Calculated properties

monoclinic ordered In0.5Al0.5Se0.375S0.625 (Pm, #6) / HSE06 (remark: doubtful: it includes the strain energy of another functional's geometry) / InAlS2–InAlSe2 mixing energy (Pnma endmembers as reference): 11.79 meV per atom